VPbO2 (R-3m) by HSE06 hybrid DFT → mean density of states in a window of roughly ±0.2 eV centred on EF 0.105 states/eV per atom, near-EF spin polarization 23.46 %, maximum local spin moment 1.700 μ_B
LuCoIrGe2 (I-4m2) by DFT (PBEsol) → formation energy -0.65 eV atom⁻¹
Na2ZrBr6 (Fm-3m) by r2SCAN+D3(BJ) (remark: doubtful) → hole effective mass mh* harmonically averaged over directions 1.088 m_e
RbLiMg3O4 (Cm) by r2SCAN meta-GGA → electron band mass 0.39 m_e
AuPt (Pmmn) by AM05 → volume per atom 15.9 Å^3/atom
Hf2Ti2Ru (R-3m) by r2SCAN+rVV10 → calculated E_gap 0.00 eV
LaZnPO (R-3m) by r2SCAN meta-GGA → cell parameter a 4.029 Å, length of lattice vector c 31.55 Å, ρ_calc 5.643 g/cc, average nearest-neighbor distance 2.420 Å
Sc4HfTiIr6 (C2/m), -0.5% biaxial strain in the (100) plane by HSEsol → calculated E_gap 0.00 eV